Calculated properties

compound  symmetry  method  result
GaPuF6  R-3m  r²SCAN  electron effective mass for density of states calculations 8.6 m_0; N_c at room temperature 6.3e+20 cm⁻³; energy offset of the next same-spin conduction band 0.00 eV; E_CBM(opposite spin) − E_CBM 1.45 eV; valence band DOS mass 29 m_0; VB effective density of states at room temperature 3.9e+21 cm⁻³
NaAt  Fm-3m, #225  r2SCAN+rVV10  electron effective mass for density of states calculations 0.21 m_0; N_c at room temperature 2.4e+18 cm⁻³; gap to the next-higher conduction band 4.71 eV; hole effective mass 1.5 m_0; valence band DOS mass 4.4 m_0; VB effective density of states at room temperature 2.3e+20 cm⁻³
BaGe2O5  Cmce, #64  r²SCAN  electron effective mass for density of states calculations 0.33 m_0; N_c at room temperature 4.8e+18 cm⁻³; gap to the next-higher conduction band 0.54 eV; hole effective mass 2.6 m_0; valence band DOS mass 4.6 m_0; VB effective density of states at room temperature 2.4e+20 cm⁻³
Fe2GeI8  C2/m, #12  r2SCAN+U+rVV10  electron effective mass for density of states calculations 7.0 m_0; N_c at room temperature 4.6e+20 cm⁻³; energy offset of the next same-spin conduction band 0.00 eV; hole effective mass 4.7 m_0; valence band DOS mass 5.2 m_0; VB effective density of states at room temperature 3e+20 cm⁻³
Rb2KBi2Cl9  P321, #150  r2SCAN+rVV10  electron effective mass for density of states calculations 3.0 m_0; N_c at room temperature 1.3e+20 cm⁻³; gap to the next-higher conduction band 0.00 eV; hole effective mass 1.5 m_0; valence band DOS mass 2.3 m_0; VB effective density of states at room temperature 8.6e+19 cm⁻³
NaMn(CO3)(PO4)  P21  r2SCAN+U  electron effective mass for density of states calculations 7.8 m_0; N_c at room temperature 5.5e+20 cm⁻³; energy offset of the next same-spin conduction band 0.06 eV; hole effective mass 6.4 m_0; valence band DOS mass 9.1 m_0; VB effective density of states at room temperature 6.9e+20 cm⁻³
CsNaSbCl6  P312, #149  r2SCAN+rVV10  electron effective mass for density of states calculations 8.5 m_0; N_c at room temperature 6.2e+20 cm⁻³; energy offset of the next same-spin conduction band 3.50 eV; valence band DOS mass 20 m_0; VB effective density of states at room temperature 2.2e+21 cm⁻³; splitting between the top valence band and the next same-spin band 1.70 eV
Na4Ce3BiS8  R-3m, #166  r²SCAN  electron effective mass for density of states calculations 2.7 m_0; N_c at room temperature 1.1e+20 cm⁻³; energy offset of the next same-spin conduction band 0.04 eV; E_CBM(opposite spin) − E_CBM 0.06 eV; valence band DOS mass 19 m_0; VB effective density of states at room temperature 2e+21 cm⁻³
CoAsO2Cl  P21/m, #11  r2SCAN+U  electron effective mass for density of states calculations 21 m_0; N_c at room temperature 2.4e+21 cm⁻³; energy offset of the next same-spin conduction band 0.00 eV; hole effective mass 2.0 m_0; valence band DOS mass 3.1 m_0; VB effective density of states at room temperature 1.4e+20 cm⁻³
Pr2Br5  P21/m, #11  r2SCAN+rVV10  electron effective mass for density of states calculations 2.4 m_0; N_c at room temperature 9.4e+19 cm⁻³; energy offset of the next same-spin conduction band 0.01 eV; hole effective mass 11 m_0; valence band DOS mass 9.1 m_0; VB effective density of states at room temperature 6.9e+20 cm⁻³
Cs2HfCl5F  I4mm, #107  r2SCAN+rVV10  electron effective mass for density of states calculations 4.1 m_0; N_c at room temperature 2e+20 cm⁻³; gap to the next-higher conduction band 0.39 eV; hole effective mass 2.4 m_0; valence band DOS mass 4.9 m_0; VB effective density of states at room temperature 2.7e+20 cm⁻³
CaMgTi2O6  C2/c, #15  r²SCAN  electron effective mass for density of states calculations 19 m_0; N_c at room temperature 2e+21 cm⁻³; gap to the next-higher conduction band 0.00 eV; hole effective mass 4.2 m_0; valence band DOS mass 6.8 m_0; VB effective density of states at room temperature 4.5e+20 cm⁻³
Sm6NiBr10  P-1, #2  r2SCAN+rVV10  electron effective mass for density of states calculations 0.98 m_0; N_c at room temperature 2.5e+19 cm⁻³; gap to the next-higher conduction band 0.12 eV; hole effective mass 1.6 m_0; valence band DOS mass 2.2 m_0; VB effective density of states at room temperature 8.4e+19 cm⁻³
Mo2Br8Cl  C2/m, #12  r2SCAN+U+rVV10  electron effective mass for density of states calculations 6.6 m_0; N_c at room temperature 4.2e+20 cm⁻³; energy offset of the next same-spin conduction band 0.58 eV; hole effective mass 2.1 m_0; valence band DOS mass 2.2 m_0; VB effective density of states at room temperature 8e+19 cm⁻³
Rb2BaNpTe4  P2/m, #10  r2SCAN+rVV10  electron effective mass for density of states calculations 7.1 m_0; N_c at room temperature 4.8e+20 cm⁻³; energy offset of the next same-spin conduction band 0.00 eV; hole effective mass 1.2 m_0; valence band DOS mass 1.9 m_0; VB effective density of states at room temperature 6.6e+19 cm⁻³
Tl2AcMnO6  P1, #1  r²SCAN  electron effective mass for density of states calculations 0.47 m_0; N_c at room temperature 8e+18 cm⁻³; energy offset of the next same-spin conduction band 1.22 eV; hole effective mass 7.8 m_0; valence band DOS mass 7.2 m_0; VB effective density of states at room temperature 4.9e+20 cm⁻³
Na3CuF7  Cm  r²SCAN  electron effective mass for density of states calculations 16 m_0; N_c at room temperature 1.5e+21 cm⁻³; energy offset of the next same-spin conduction band 1.86 eV; hole effective mass 44 m_0; valence band DOS mass 20 m_0; VB effective density of states at room temperature 2.2e+21 cm⁻³
TlRu(SO4)2  C2/m  r²SCAN  electron effective mass for density of states calculations 16 m_0; N_c at room temperature 1.5e+21 cm⁻³; energy offset of the next same-spin conduction band 1.16 eV; hole effective mass 8.6 m_0; valence band DOS mass 8.0 m_0; VB effective density of states at room temperature 5.7e+20 cm⁻³
CaCuGe2O6  C2/c, #15  r²SCAN  electron effective mass for density of states calculations 4.8 m_0; N_c at room temperature 2.6e+20 cm⁻³; energy offset of the next same-spin conduction band 0.00 eV; E_CBM(opposite spin) − E_CBM 1.80 eV; hole effective mass 6.4 m_0; valence band DOS mass 4.1 m_0
Fr2P2S6  Immm  r2SCAN+rVV10  electron effective mass for density of states calculations 3.4 m_0; N_c at room temperature 1.6e+20 cm⁻³; gap to the next-higher conduction band 0.67 eV; hole effective mass 2.2 m_0; valence band DOS mass 4.4 m_0; VB effective density of states at room temperature 2.3e+20 cm⁻³
CrUMoO6  P-31c, #163  r2SCAN+U  electron effective mass for density of states calculations 21 m_0; N_c at room temperature 2.5e+21 cm⁻³; energy offset of the next same-spin conduction band 0.00 eV; E_CBM(opposite spin) − E_CBM 0.15 eV; hole effective mass 3.8 m_0; valence band DOS mass 3.7 m_0
KZnAs  P63/mmc, #194  r2SCAN+rVV10  electron effective mass for density of states calculations 0.12 m_0; N_c at room temperature 9.9e+17 cm⁻³; gap to the next-higher conduction band 0.47 eV; hole effective mass 0.40 m_0; valence band DOS mass 1.1 m_0; VB effective density of states at room temperature 2.8e+19 cm⁻³
Na3VO4·3H2O  R3, #146  r²SCAN  electron effective mass for density of states calculations 10 m_0; N_c at room temperature 8.5e+20 cm⁻³; gap to the next-higher conduction band 0.00 eV; hole effective mass 12 m_0; valence band DOS mass 21 m_0; VB effective density of states at room temperature 2.3e+21 cm⁻³
Rb2PdF6  Fm-3m, #225  r²SCAN  electron effective mass for density of states calculations 6.0 m_0; N_c at room temperature 3.6e+20 cm⁻³; gap to the next-higher conduction band 0.19 eV; hole effective mass 18 m_0; valence band DOS mass 36 m_0; VB effective density of states at room temperature 5.5e+21 cm⁻³
Cs2NaGaF6  R-3m, #166  r²SCAN  electron effective mass for density of states calculations 0.50 m_0; N_c at room temperature 8.9e+18 cm⁻³; gap to the next-higher conduction band 1.35 eV; hole effective mass 35 m_0; valence band DOS mass 26 m_0; VB effective density of states at room temperature 3.4e+21 cm⁻³
Cs2CaMgBi2  P-4m2, #115  r2SCAN+rVV10  electron effective mass for density of states calculations 0.15 m_0; N_c at room temperature 1.5e+18 cm⁻³; gap to the next-higher conduction band 0.72 eV; hole effective mass 1.2 m_0; valence band DOS mass 2.4 m_0; VB effective density of states at room temperature 9.4e+19 cm⁻³
Sr2CaBi2  Ibam, #72  r2SCAN+rVV10  electron effective mass for density of states calculations 0.16 m_0; N_c at room temperature 1.5e+18 cm⁻³; gap to the next-higher conduction band 0.48 eV; hole effective mass 0.62 m_0; valence band DOS mass 1.7 m_0; VB effective density of states at room temperature 5.7e+19 cm⁻³
Y2Hf2O5Se2  I4/mmm, #139  r²SCAN  electron effective mass for density of states calculations 1.5 m_0; N_c at room temperature 4.5e+19 cm⁻³; gap to the next-higher conduction band 0.01 eV; hole effective mass 0.73 m_0; valence band DOS mass 2.2 m_0; VB effective density of states at room temperature 8.4e+19 cm⁻³
Rb2GaAlS4  Fddd  r2SCAN+rVV10  electron effective mass for density of states calculations 0.48 m_0; N_c at room temperature 8.4e+18 cm⁻³; gap to the next-higher conduction band 0.29 eV; hole effective mass 2.0 m_0; valence band DOS mass 2.6 m_0; VB effective density of states at room temperature 1e+20 cm⁻³
CoGaCrO4  P4122, #91  r2SCAN+U  electron effective mass for density of states calculations 1.8 m_0; N_c at room temperature 6.3e+19 cm⁻³; energy offset of the next same-spin conduction band 0.00 eV; E_CBM(opposite spin) − E_CBM 0.24 eV; hole effective mass 6.7 m_0; valence band DOS mass 7.4 m_0
tetragonal TlInSe2  I4/mcm, #140  r2SCAN+rVV10  electron effective mass for density of states calculations 0.43 m_0; N_c at room temperature 7e+18 cm⁻³; gap to the next-higher conduction band 1.43 eV; hole effective mass 0.48 m_0; valence band DOS mass 0.59 m_0; VB effective density of states at room temperature 1.1e+19 cm⁻³
C10H12F6NO2P  P-1  r2SCAN+rVV10  electron effective mass for density of states calculations 4.3 m_0; N_c at room temperature 2.2e+20 cm⁻³; gap to the next-higher conduction band 0.06 eV; hole effective mass 12 m_0; valence band DOS mass 9.3 m_0; VB effective density of states at room temperature 7.1e+20 cm⁻³